Simulation summary

| formula | space group | system | theory | remark | result |
|---|---|---|---|---|---|
| (001)-(2×1) surface of Si with a Ge surface layer one atom thick, clean away from the reaction site | - | reaction C(CH3)3* → H* + CH2C(CH3)2(g) (β-hydride elimination; the group's β H atom goes to a surface Ge atom that is two bonds from its site) at the two atoms of one dimer (Ge-C(CH3)3 and Ge-H), 2.36 nm² cell | r2SCAN+rVV10 | a state with two lone dangling bonds may have a lower, spin-polarized form; its electronic state is in doubt | length of the new H-Ge bond in the product 1.54 Å |
| AlRh | Pm-3m, no. 221 | native aluminum interstitial, Al-Al dumbbell on Al's site, oriented about ⟨01-1⟩ | r2SCAN + dilute-defect thermodynamics | not checked against measurements | effective (Arrhenius) formation energy at 300 °C (stoichiometric crystal) 7.95 eV; effective (Arrhenius) formation energy at 300 °C (0.2 at.% excess Al) 7.10 eV; effective (Arrhenius) formation energy at 300 °C (0.2 at.% excess Rh) 8.79 eV |
| otherwise clean Si(001)-2×1 | - | reaction Cl* + H* → HCl(g) (recombinative desorption) at neighbouring atoms of two dimers in one row (Si-Cl and Sn-H), 2.36 nm² cell | transition-state theory on r2SCAN+rVV10 | this method missed its lab check on barriers; a state with two lone dangling bonds may have a lower, spin-polarized form; the saddle may be that of another motion | log10 of the rate constant of crossing the barrier in s⁻¹ (400 °C) -0.1; log10 of the rate constant of crossing the barrier in s⁻¹ (600 °C) 3.1; log10 of the rate constant of crossing the barrier in s⁻¹ (800 °C) 5.2; log10 of the rate constant of crossing the barrier in s⁻¹ (1000 °C) 6.6 |
| amorphous SiO2 with 4.1 OH/nm² | - | band of the umbrella of CH3 bonded to Si (3 modes per cell) at the reacting site after the step O-H* + SiMe3(OEt) → O-SiMe3* + EtOH, 1.5 nm² cell | r2SCAN+rVV10 | such values missed their lab check in r2SCAN+rVV10; one small patch, and a learned potential made the glass; the product may have lower forms | harmonic wavenumber of the band's lowest mode 1271 cm-1; harmonic wavenumber of the band's highest mode 1279 cm-1 |
| dissociation of adsorbed TaBr2 into TaBr* and Br* on Al-terminated Al3Ta(110) | - | - | harmonic transition-state theory on RPBE//rev-vdW-DF2 | - | log10 of the forward rate constant in s⁻¹ (200 °C) 5.8; log10 of the forward rate constant in s⁻¹ (300 °C) 6.9; log10 of the forward rate constant in s⁻¹ (400 °C) 7.7; log10 of the backward rate constant in s⁻¹ (300 °C, per site at unit coverages) 9.2 |
| the reaction CNH2* → NH2* + C* on Si-terminated hexagonal MoSi2(10-11) | - | - | r2SCAN+rVV10//rev-vdW-DF2 | the same calculation in rev-vdW-DF2 missed its lab check | activation barrier from the adsorbed reactant 1.37 eV |
| rutile TiO2 | P42/mnm, no. 136 | titanium-site tin | DFT (r2SCAN) | this charge state isn't settled | distance from the Sn atom to its nearest neighbour, O (charge +1) 2.03 Å; displacement of the Sn atom from the lattice site (charge +1) 0.01 Å |
| IrCp(CO) adsorbed on Al/Ir-terminated IrAl(110) | - | - | optB88-vdW//rev-vdW-DF2 | the same calculation in rev-vdW-DF2 missed its lab check | formation energy (against Ir(s), CH4(g), H2O(g) and H2(g)) 6.20 eV |
| the aqueous conversion of [Sc(OH)(H2O)5]²⁺ (octahedral, singlet) to [Sc(OH)(H2O)7]²⁺ (dodecahedral, singlet) | - | balanced by liquid water | r2SCAN-D4/SMD//B3LYP-D4 with no outer waters | not checked against measurements | standard Gibbs energy change at 25 °C 21.8 kJ/mol |
| gas-phase ion-pair formation e⁻ + Hf(NEtMe)2 → Hf(NEtMe)⁺ + NEtMe⁻ + e⁻ | - | - | B2GP-PLYP-D3(BJ)//ωB97X-D3(BJ) | not checked against measurements | thermochemical threshold energy at 0 K 9.12 eV |
| Σ29 (730)[001] symmetric tilt grain boundary in bcc Mo | - | - | r2SCAN + Landauer transport | this method missed its lab check | specific resistance 1.11 fΩ m²; mean electron reflection probability 57.6 %; Landauer conductance per area 0.5167 ×10¹⁵ S/m² |
| single H adatom per surface supercell on the Al-terminated (100) face of CsCl-structured RuAl | - | 142 Å² surface cell | PBEsol + Boltzmann transport | the same calculation in r2SCAN missed its lab check on pure metals; a wider cell would probably scatter more | diffuseness 1 - p of electron scattering (share of drift momentum lost, 0 if specular) 0.035; added resistivity times thickness per surface of a thick film 0.30 μΩ cm nm; diffuse-scattering cross-section per defect 3.1 Å²; rise in resistivity times thickness over the clean surface's, scaled to one defect per nm² 0.26 μΩ cm nm |